Task: estimate the GGA-PBEsol result for the band of the wag of NH2 bonded to Hf and Si (mixed with the rock of NH2 bonded to Si; Si-N stretch of NH2 bonded to Si; the lower in wavenumber of 2 such; one mode per cell) at the reacting site after the step N-H* + HfCl4 → N-HfCl3* + HCl on α-cristobalite SiO$_2$(101) surface with 4.9 NH$_2$/nm² (lateral cell size 1.6 nm²) (remark: not checked against measurements; one of several forms of this termination; the product may have lower forms).
Answer: infrared intensity (per cell, field normal to the surface) 7.8 km/mol